Simulation summary

Crystal	Case	Theory	Remark	E_kin of the projectile at 0.8 fs [eV]	E_kin of the projectile at 5 fs [eV]	E_kin of the projectile at 9.2 fs [eV]	E_kin of the projectile at 13.5 fs [eV]	E_kin of the projectile at 18.3 fs [eV]	E_kin of the projectile at 19.4 fs [eV]
bare monoclinic HfO2(-111)	one impact of a neutral 25 eV Ne atom, incident along the normal, on a line that passes 0.80 Å from O 1.2 Å below the top and 1.59 Å from Hf 1.2 Å below the top, slab at 0 K, depths below the host's highest atom, negative above it	r²SCAN molecular dynamics	one trajectory, not a mean	25.02	25.01	24.80	22.89	12.91	10.04